DFT results

Compound  Space group  Method  Remark  Energy per atom referenced to the I$\bar{4}$m2 structure [meV/atom]
SnSi2  Fm-3m  LDA  doubtful: it includes the strain energy of another functional's geometry  564.0
zinc-blende SiGe  F$\bar{4}$3m, no. 216  Tersoff (force field)  -  1.07
SiSn  P6$_{3}$mc, no. 186  GFN1-xTB (tight binding)  -  296.2
SnGe  P63mc  GFN1-xTB (tight binding)  -  150.6
GeSb$_{2}$Se$_{4}$  R3m, no. 160  r2SCAN  doubtful: it includes the strain energy of another functional's geometry  -74.69
SiIn  Fm$\bar{3}$m, no. 225  PET-MAD-S 1.6 (machine-learned potential)  -  15.36